Formula & System & Functional & Remark & Result \\
\hline
NO adsorbed on the clean NiSi(010) surface, indexed in the Pnma setting with b shortest & intact molecule, surface coverage 0.89 nm^-2 & r²SCAN+rVV10 & the thin slab distorts; the surface is metastable, as it has a lower form; at best metastable, as a reacted form is lower in r2SCAN+rVV10 & d$_{min}$(N_ads-Ni_surf) 1.91 angstrom; d$_{min}$(N_ads-Si_surf) 1.77 angstrom; d$_{min}$(O_ads-Si_surf) 1.69 angstrom; maximum adsorption-induced N–O bond length change 0.310 angstrom \\
SiIN(C(CH3)(NCH(CH3)2))(CH(CH3)2) adsorbed on Ni-terminated δ-Ni2Si(100) (axes b < a < c) & - & rev-vdW-DF2 & - & d$_{min}$(N–Ni), adsorbate N to surface Ni 1.97 angstrom; d$_{min}$(Si–Ni), adsorbate Si to surface Ni 2.17 angstrom; minimum Si(ads)-Si(surf) bond distance 2.77 angstrom; d$_{min}$(I–Ni), adsorbate I to surface Ni 2.57 angstrom; d$_{max}$(C-C) within the adsorbate 1.53 angstrom; longest C-N bond length in the adsorbate 1.49 angstrom \\
NH$_{3}$ on clean Ni(111) & intact molecule, surface coverage 1.20 nm^-2 & vdW-DF2 & - & d$_{min}$(N_ads-Ni_surf) 2.10 angstrom \\
adsorbed N atom on the bare (110) surface of NiAl & coverage of 1.08 nm⁻² & vdW-DF2 & a bond of the surface opens & d$_{min}$(N_ads-Ni_surf) 1.97 angstrom \\